Computed values

Formula, Space group, System, Functional, "Distance from the W atom to its nearest neighbour, F (charge 0) [Å]", Displacement of the W atom from the lattice site (charge 0) [Å], "Distance from the W atom to its nearest neighbour, F (charge -1) [Å]", Displacement of the W atom from the lattice site (charge -1) [Å], "Distance from the W atom to its nearest neighbour, F (charge -2) [Å]", Displacement of the W atom from the lattice site (charge -2) [Å]
alpha-AlF3, R-3c, W on Al's site, r2SCAN, 2.03, 0.00, 1.96, 0.51, 1.98, 0.83